| formula | symmetry | system | functional | remark | result |
|---|---|---|---|---|---|
| glassy In2O3 | - | O atom (bonded to 4 In; 3.21 Å from the defect) at interstitial H (charge -1; as a hydroxyl; nearest metals In at 2.4 Å, In at 2.5 Å, In at 2.6 Å, In at 2.8 Å and In at 3.1 Å) | LAK on r²SCAN geometries | such values missed their lab check; a learned potential made the glass; the structure isn't a minimum in HSE06; metals trap two of the electrons, and in HSE06 such forms are almost never as stable as charge +1; includes a lasting rearrangement of the glass | ¹⁷O C_Q -1.52 MHz |
| Si–O hydrolysis (cluster: SiF3-OSi(OH)3, model for: SiO2, reagent and solvent: water) | - | 3 further explicit waters, in pure water, associative path | DLPNO-CCSD(T)/CBS//B3LYP-D4 plus ωB97M-V/SMD solvation | this method missed its lab check | ΔG‡(25 °C, largest rise from reactants or any earlier minimum) 42.0 kJ/mol; log10 of the per-bond transition state theory rate in s⁻¹ at 25 °C in pure H2O 5.4 |
| MeSO3H adsorbed on bare TiN(100) | - | coverage 0.86 per nm², intact | r²SCAN+rVV10 | at best metastable, as a reacted form is lower in r2SCAN+rVV10 | surface preparation energy (distortion to the adsorption geometry) 0.06 eV; deformation energy of the adsorbate 0.05 eV; interaction energy (E_int) of the distorted fragments, adsorbate and surface -1.08 eV; nonlocal dispersion contribution to the adsorption energy -0.37 eV |
| BN | F-43m | O on N's site next to O on N's site, charge 0, atom: O with 3 B at 1.47 to 1.49 Å, part of the defect | r²SCAN ΔSCF | such values missed their lab check | ΔEB(O 1s) relative to O_N (q = +1) -2.11 eV; O 1s initial-state CLS vs. O_N (q = +1) -2.65 eV; core-hole screening contribution to the O 1s binding-energy shift with respect to substitutional O_N with charge +1 0.54 eV |
| native cobalt oxide, modelled as wurtzite CoO(0001) with 5.7 bridging OH/nm² | - | reaction [C6H6N]* + Hf(NMe2)4 → NMe2* + [C6H6N]Hf(NMe2)3 (Hf(NMe2)4 = tetrakis(dimethylamido)hafnium) at a full inhibitor layer of aniline (bound by aniline + OH* → C6H6N* + H2O; 3.6 per nm²), less one molecule per cell,, 1.40 nm² cell | rev-vdW-DF2//r²SCAN+rVV10 | not checked against measurements; this method nearly closes the oxide's gap | ΔE, separated reactants → separated products 0.23 eV |
| amorphous HfO2 with 6.7 OH per nm² | - | reaction HfCp(NMe2)3 → HfCp(NMe2)3* (between the inhibitors; HfCp(NMe2)3 = (cyclopentadienyl)tris(dimethylamido)hafnium) at a full inhibitor layer of 1,3-dimethylimidazol-2-ylidene (bound by IMe + H* → C5H9N2*; 0.8 per nm²), 1.19 nm² cell | r²SCAN+rVV10 | not checked against measurements; one patch of a glass that a learned potential made; the top may be a constrained point on the way into the layer | transition-state level, with the zero of energy at the separated reactants -1.00 eV; energy barrier with respect to the adsorbed state 0.37 eV |
| IrLaSi | P213 | r2SCAN structure | r²SCAN + Boltzmann transport with a constant mean free path | this method missed its lab check | normal Hall coefficient at 295 K (low field, negative for n-type conduction) 8.51 ×10⁻¹⁰ m³/C |
| CN on Ni-terminated δ-Ni2Si(100), axes b < a < c | - | - | RPBE//rev-vdW-DF2 | the same calculation in rev-vdW-DF2 missed its lab check | energy of formation from CH4(g), NH3(g) and H2(g) 2.44 eV |
| Ir_2 supported on non-terminated Si(100) with a p(2×2) buckled-dimer structure | - | lowest form found, including any reaction with the surface | DFT-PBEsol | the same calculation in r2SCAN+rVV10 missed its lab check; may include a change of the surface itself; an atom lies within the surface; it reacts with the surface, and a lower structure may well be missing | E_form per atom (vs. bulk metal) 0.32 eV; per-atom atomization energy of the supported cluster, to free atoms and the bare surface 8.05 eV |
| Re(0001) with 1.0×10¹⁴ F/cm² on its terrace | - | etch step *ReF5 + *F → ReF6(g) (the Re is an adatom, and takes F from the terrace), 1.05 nm² cell | r²SCAN+rVV10 | - | Re-F separation at the saddle point (bond formed in the reaction) 2.42 Å; Re-F distance at the transition state, a bond that the reaction breaks, shorter of two 2.05 Å; r‡(Re-F), longer of two cleaved bonds 3.52 Å; lower bound on the imaginary-mode wavenumber of the transition state 142 cm^-1 |
| GaN (wurtzite), Nd content 16.7% of cation sites | - | stress-free, one quasi-random Ga40Nd8N48 cell, lowest unconstrained path found for polarization reversal in 48 formula units | DFT-PBEsol | not checked against measurements | energy barrier for polarization reversal 79.2 meV per formula unit |
| pristine Ru(0001) slab | - | band of the S-C stretch of CH2 bonded to C and S (mixed with the skeletal bend at Ru bonded to 9 Ru and S; one mode per cell) at the reacting site after the step EtSH → SEt* + H* (EtSH dissociates at a bond to H), 1.0 nm² cell | r²SCAN+rVV10 | the product may have lower forms | average bond length for the stretching mode 1.835 Å; Cartesian interatomic force constant along the bond 8.2 eV/Å²; fraction of the band's vibrational character from the assigned motion 50 % |
| pristine NiAl (110) facet | - | surface Ni atom (bonded to 6 Al and 3 Ni, and to S of the adsorbate; 0.1 Å below the adsorbate-free surface's top heavy atom; one of 2 alike) beside reacted COS (split into CO (on Ni) and S (on Al and Ni)), coverage 1.08 per nm² | r²SCAN on r²SCAN+rVV10 geometries | other products may be lower | ground-state Bader charge of Ni -1.38 e; QTAIM charge of Ni in the presence of the core hole, including the hole's charge -0.65 e |
| amorphous In-Ga-Zn oxide (In:Ga:Zn = 1:1:2) | - | O atom (bonded to 1 Ga and 3 Zn; 3.40 Å from the defect) at an O vacancy holding one H (charge +1; as H on metal; the missing O was bonded to 1 In and 2 Zn; nearest metals Zn at 1.8 Å, Zn at 1.9 Å, In at 2.8 Å, Zn at 2.8 Å and Zn at 3.3 Å) | HSE06 on r²SCAN geometries | such values missed their lab check; a learned potential made the glass; the sign means little, as η is near 1 | ¹⁷O C_Q -3.04 MHz |
| amorphous Al2O3 on ZnO(11-20) | - | O atom (bonded to 1 Al at 1.77 Å and 2 Zn at 1.96 to 1.97 Å; 0.6 Å into the ZnO from the interface) in a stack | DFT-HSE06 | one small model of the interface | O IAO charge (ground state) -1.22 e |
| CoSi2 | Fm-3m | fluorite-type structure, in tension along [111], other stresses relaxed | DFT-r2SCAN | the structure may change to another form before the highest stress | volume change at 22.5% tensile strain 10.5 % |
| bare Mo(110) | - | surface Mo atom (bonded to 10 Mo, and to Si and Cl of the adsorbate; 0.1 Å above the adsorbate-free surface's top heavy atom) beside reacted SiH2Cl2 (split into SiH2 (on Mo) and 2 × Cl (on Mo)), coverage 0.89 per nm² | r²SCAN ΔSCF on r²SCAN+rVV10 geometries | its lab check passed, but had no case like this; other products may be lower | Mo 3d5/2 core-electron binding energy (CEBE) from EF on a scale anchored to one measured line 227.69 eV; Mo 3d5/2 chemical shift referenced to the substrate's own Mo 3d5/2 line -0.21 eV; initial-state part of BE(Mo 3d5/2) − BE(substrate Mo 3d5/2) -0.09 eV; final-state contribution to the Mo 3d5/2 core-level shift relative to the substrate peak -0.12 eV |
| amorphous SiO2 surface bearing 4.1 OH groups per nm² | - | reaction O-H* + Mo(NtBu)2(NMe2)2 → O-Mo(NtBu)2(NMe2)* + HNMe2 (Mo(NtBu)2(NMe2)2 = bis(tert-butylimido)bis(dimethylamido)molybdenum) at a full inhibitor layer of acetic acid (bound by AcOH + OH* → C2H3O2* + H2O; 3.4 per nm²), 1.45 nm² cell | r²SCAN+rVV10 | not checked against measurements; one patch of a glass that a learned potential made; the slab has a lower form | reaction energy to the adsorbed products, relative to the separated reactants -0.43 eV |
| amorphous Ga-Zn mixed oxide with a molar Ga-to-Zn ratio of 5:1 | - | O atom (bonded to 3 Ga at 1.84 to 1.93 Å) (the lower in coupling of 2 such), defect-free, quenched sample 2 | DFT-r2SCAN | such values missed their lab check; a learned potential made the glass | ¹⁷O C_Q 5.02 MHz; quadrupolar asymmetry parameter ηQ 0.38 |
| BaZrO3 perovskite | - | (111) film at +2% biaxial strain, space group R-3c | r²SCAN+rVV10 | not checked against measurements | relative contribution of O orbitals to the VB edge 0.99; Zr character of the CBM 0.88; Ba character of the CBM 0.08 |
| clean germanium-terminated silicon (001) surface, 2×1 | - | reaction Sn (adatom) + Ge (top layer) → Sn (top layer) + Ge (adatom) (an adatom's exchange into the top layer), 2.36 nm² cell | r²SCAN+rVV10 | not checked against measurements; a spin crossing wasn't calculated; its electronic state is in doubt | barrier height 1.04 eV; ΔE‡_rev (referenced to an intermediate) 0.79 eV |
| amorphous Al2O3 bearing 7.2 OH groups per square nanometer | - | Hf atom (bonded to 4 Br, and to 3 O of the surface) of intact adsorbed HfBr4, coverage 0.90 per nm² | HSE06 ΔSCF on r²SCAN+rVV10 geometries | its lab check passed, but had no case like this; one small patch, and a learned potential made the glass; the surface is metastable, as it has a lower form; its calibration, in a metal, may not carry over; a bond of the surface opens; less sure for a transition metal in a compound | EB(Hf 4f7/2) (adsorbate-free surface E_vac = 0, calibrated to one experimental line) 22.13 eV |
| the reaction CH2NH* → CH2N* + H* on N-terminated ε-TaN(10-11) | - | - | rev-vdW-DF2 | - | transition-state N–H bond length for the bond being broken 1.37 Å; transition-state imaginary-mode wavenumber with immobile slab atoms, sign dropped 1578 cm^-1; q_Bader(ads) at the TS -0.82 e; ΔE_ZPE‡ for the forward reaction -0.18 eV |
| SiHI3 adsorbate on the Si termination of TiSi(210) (axis convention b < c < a) | - | - | rev-vdW-DF2 | an adsorbate has partly split; some starts fell apart, so it may be short-lived | d(I_ads–Ti_surf), shortest 2.86 Å; d(Si_ads–Ti_surf), shortest 2.63 Å; shortest silicon-silicon bond from adsorbate to surface 2.81 Å; maximum I–Si bond distance in the adsorbate 3.01 Å; d_Si–H of the adsorbed species 1.50 Å |